Formula & Symmetry & Functional & Result \\
\hline
In2Ge2O7 & No. 227 & r2SCAN & rigidity modulus 98 GPa; elastic modulus 257 GPa \\
ZrRuP2 & No. 8 & r²SCAN+rVV10 & E_form -0.9 eV atom⁻¹ \\